At the PBEsol level, Mn$_{2}$VCr$_{3}$W$_{2}$O$_{16}$ in Imm2 (remark: not the ground state) shows a density of states within about 0.4 eV of the Fermi energy of 0.484 states/eV per atom, a degree of spin polarisation around E$_{F}$ of 34.13 %, a maximum site-projected spin moment of 3.003 Bohr magnetons and a mixing energy relative to MnCr$_{2}$WO$_{8}$ and MnV$_{2}$WO$_{8}$ in the Cmmm structure of -2.517 meV atom⁻¹.
According to PBEsol, the CoPt$_{3}$Ni$_{2}$(010) surface in Cmmm (5.7 Å thick) has a work function φ of 5.38 eV.
According to LDA, the Cs$_{2}$Al$_{2}$P$_{2}$S(010) surface in C2/m (9.9 Å thick) (remark: doubtful: it includes the strain energy of another functional's geometry) has a surface energy σ of 0.55 J m⁻².
According to PBEsol+D3(BJ), a neutral P-site vacancy (VP) (site 1 of 4) in Ga$_{6}$P$_{4}$AsSb in P3m1 (36 atoms/cell) has a calculated gap between the highest occupied and lowest unoccupied levels of 0.000 eV.
At the PBEsol+DMFT level, a neutral O-site vacancy (VO) (next to 1 Rh) in Ba$_{4}$RhO$_{6}$ in I4/mmm (33 atoms/cell) shows a long-time d-shell moment in the paramagnet (maximum over sites) of 0.257 Bohr magnetons and a largest instantaneous d-shell moment m$_{inst}$ of 1.214 Bohr magnetons.
At the r2SCAN+rVV10 level, a neutral S vacancy (site 2 of 3) in Hf2Zr2S3Se5 in P1 (48-atom cell) (remark: doubtful: the moment doesn't fit the electron count, so bands are partly filled on this k-mesh) shows a M$_{tot}$ per cell of 1.026 Bohr magnetons and a maximum site-projected spin moment of 0.220 Bohr magnetons.
At the r2SCAN+SOC level, the LaRuGe(100) surface in P4/nmm (12.9 Å thick) shows a work function φ of 3.13 eV.
At the BEEF-vdW level, Mo$_{6}$NiGa in Pm$\bar{3}$ shows a density of states within about 0.4 eV of the Fermi energy of 0.830 states/eV per atom.
According to r2SCAN+SOC, a neutral Zn-site vacancy (VZn) (site 4 of 4) in Ta$_{3}$MoZn$_{8}$ in P3m1 (36 atoms/cell) has a density of states within about 0.4 eV of the Fermi energy of 0.447 states/eV per atom.
At the r2SCAN+rVV10 level, N substituting for O (NO) in CuAuO$_{2}$ in P6$_{3}$/mmc (1-in-16 replacement) (remark: doubtful: it includes the strain energy of another functional's geometry) shows a substitution energy of 3.14 eV.
At the r2SCAN level, the Ba$_{2}$PN$_{3}$(001) surface in P$\bar{1}$ (18.8 Å thick) shows an electron affinity of 1.15 eV.
At the MS-B86bl level, Si substituting for Sb ($\mathrm{Si_{Sb}}$) in V$_{6}$GeSb in Pm$\bar{3}$ (1-in-4 replacement) shows a density of states within about 0.4 eV of the Fermi energy of 1.098 states/eV per atom.